r²SCAN gives Rh5Ga2Si (Pbam) a net transport spin polarization along the majority-spin direction of 0.00 %, a smallest principal plasma frequency of 2.21 eV, an ωp (maximum over directions) of 3.51 eV, an electron mean free path–resistivity product λρ_0 of 21.0 10⁻¹⁶ Ω m², a ρλ along the best axis of 14.4 10⁻¹⁶ Ω m² and a resistivity × electron MFP, worst axis of 32.1 10⁻¹⁶ Ω m².
r²SCAN predicts that the Mn-Ni compound Mn2Ni (I4/mmm) has a net transport spin polarization along the majority-spin direction of 0.00 %, a smallest principal plasma frequency of 4.57 eV, an ωp (maximum over directions) of 5.21 eV, an electron mean free path–resistivity product λρ_0 of 9.4 10⁻¹⁶ Ω m², a ρλ along the best axis of 9.3 10⁻¹⁶ Ω m² and a resistivity × electron MFP, worst axis of 9.8 10⁻¹⁶ Ω m².
r²SCAN gives the Nd-Ni-Al compound NdNiAl2 (Cmcm) a net transport spin polarization along the majority-spin direction of 0.00 %, a smallest principal plasma frequency of 3.02 eV, an ωp (maximum over directions) of 4.37 eV, an electron mean free path–resistivity product λρ_0 of 17.8 10⁻¹⁶ Ω m², a ρλ along the best axis of 13.6 10⁻¹⁶ Ω m² and a resistivity × electron MFP, worst axis of 26.3 10⁻¹⁶ Ω m².
r²SCAN predicts that UAl4 (Imma) has a net transport spin polarization along the majority-spin direction of 0.00 %, a smallest principal plasma frequency of 2.06 eV, an ωp (maximum over directions) of 3.04 eV, an electron mean free path–resistivity product λρ_0 of 31.6 10⁻¹⁶ Ω m², a ρλ along the best axis of 23.6 10⁻¹⁶ Ω m² and a resistivity × electron MFP, worst axis of 46.2 10⁻¹⁶ Ω m².
r²SCAN predicts that Nb2W3Mo2 (I4/mmm) has a net transport spin polarization along the majority-spin direction of 0.00 %, a smallest principal plasma frequency of 6.04 eV, an ωp (maximum over directions) of 7.16 eV, an electron mean free path–resistivity product λρ_0 of 9.2 10⁻¹⁶ Ω m², a ρλ along the best axis of 8.4 10⁻¹⁶ Ω m² and a resistivity × electron MFP, worst axis of 11.2 10⁻¹⁶ Ω m².
r²SCAN predicts that the Zr-Ta-Al compound Zr4TaAl3 (I4/mcm) has a net transport spin polarization along the majority-spin direction of 0.00 %, a smallest principal plasma frequency of 1.56 eV, an ωp (maximum over directions) of 1.80 eV, an electron mean free path–resistivity product λρ_0 of 36.5 10⁻¹⁶ Ω m², a ρλ along the best axis of 31.5 10⁻¹⁶ Ω m² and a resistivity × electron MFP, worst axis of 39.7 10⁻¹⁶ Ω m².
r²SCAN gives B2 ScIr a net transport spin polarization along the majority-spin direction of 0.00 %, a smallest principal plasma frequency of 3.62 eV, an ωp (maximum over directions) of 3.62 eV, an electron mean free path–resistivity product λρ_0 of 29.3 10⁻¹⁶ Ω m², a ρλ along the best axis of 29.3 10⁻¹⁶ Ω m² and a resistivity × electron MFP, worst axis of 29.3 10⁻¹⁶ Ω m².
r²SCAN gives Zr5Al3 (I4/mcm) a net transport spin polarization along the majority-spin direction of 13 %, a smallest principal plasma frequency of 1.73 eV, an ωp (maximum over directions) of 3.05 eV, an electron mean free path–resistivity product λρ_0 of 27.6 10⁻¹⁶ Ω m², a ρλ along the best axis of 16.7 10⁻¹⁶ Ω m² and a resistivity × electron MFP, worst axis of 40.9 10⁻¹⁶ Ω m².
r²SCAN predicts that the V-Ni-Al compound VNi15Al4 (R-3m) has a net transport spin polarization along the majority-spin direction of 5 %, a smallest principal plasma frequency of 2.22 eV, an ωp (maximum over directions) of 2.64 eV, an electron mean free path–resistivity product λρ_0 of 19.4 10⁻¹⁶ Ω m², a ρλ along the best axis of 17.4 10⁻¹⁶ Ω m² and a resistivity × electron MFP, worst axis of 25.1 10⁻¹⁶ Ω m².
r²SCAN gives the Ce-Fe-Co compound CeFeCo (Imma) a net transport spin polarization along the majority-spin direction of 29 %, a smallest principal plasma frequency of 2.80 eV, an ωp (maximum over directions) of 3.01 eV, an electron mean free path–resistivity product λρ_0 of 15.7 10⁻¹⁶ Ω m², a ρλ along the best axis of 13.2 10⁻¹⁶ Ω m² and a resistivity × electron MFP, worst axis of 17.9 10⁻¹⁶ Ω m².
r²SCAN predicts that the Ce-Ir compound CeIr3 (R-3m) has a net transport spin polarization along the majority-spin direction of -12 %, a smallest principal plasma frequency of 2.16 eV, an ωp (maximum over directions) of 2.51 eV, an electron mean free path–resistivity product λρ_0 of 22.6 10⁻¹⁶ Ω m², a ρλ along the best axis of 20.2 10⁻¹⁶ Ω m² and a resistivity × electron MFP, worst axis of 24.1 10⁻¹⁶ Ω m².
r²SCAN predicts that the Mn-Fe-Al compound Mn3FeAl4 (P4/mmm) has a net transport spin polarization along the majority-spin direction of -30 %, a smallest principal plasma frequency of 3.21 eV, an ωp (maximum over directions) of 4.42 eV, an electron mean free path–resistivity product λρ_0 of 16.1 10⁻¹⁶ Ω m², a ρλ along the best axis of 12.9 10⁻¹⁶ Ω m² and a resistivity × electron MFP, worst axis of 18.3 10⁻¹⁶ Ω m².
r²SCAN predicts that W5Si3 (I4/mcm) has a net transport spin polarization along the majority-spin direction of 0.00 %, a smallest principal plasma frequency of 3.43 eV, an ωp (maximum over directions) of 3.73 eV, an electron mean free path–resistivity product λρ_0 of 15.9 10⁻¹⁶ Ω m², a ρλ along the best axis of 15.2 10⁻¹⁶ Ω m² and a resistivity × electron MFP, worst axis of 17.7 10⁻¹⁶ Ω m².
r²SCAN gives the Cr-Rh-Ga compound CrRh6Ga5 (Cmmm) a net transport spin polarization along the majority-spin direction of -41 %, a smallest principal plasma frequency of 2.67 eV, an ωp (maximum over directions) of 3.45 eV, an electron mean free path–resistivity product λρ_0 of 25.4 10⁻¹⁶ Ω m², a ρλ along the best axis of 22.2 10⁻¹⁶ Ω m² and a resistivity × electron MFP, worst axis of 29.9 10⁻¹⁶ Ω m².
r²SCAN gives the Ni-Al compound Ni5Al6 (Immm) a net transport spin polarization along the majority-spin direction of 0.00 %, a smallest principal plasma frequency of 4.36 eV, an ωp (maximum over directions) of 5.55 eV, an electron mean free path–resistivity product λρ_0 of 11.4 10⁻¹⁶ Ω m², a ρλ along the best axis of 9.6 10⁻¹⁶ Ω m² and a resistivity × electron MFP, worst axis of 14.2 10⁻¹⁶ Ω m².
r²SCAN gives the gadolinium iridium germanide GdIrGe (Pnma) a net transport spin polarization along the majority-spin direction of 0.00 %, a smallest principal plasma frequency of 2.08 eV, an ωp (maximum over directions) of 2.59 eV, an electron mean free path–resistivity product λρ_0 of 32.2 10⁻¹⁶ Ω m², a ρλ along the best axis of 30.2 10⁻¹⁶ Ω m² and a resistivity × electron MFP, worst axis of 34.0 10⁻¹⁶ Ω m².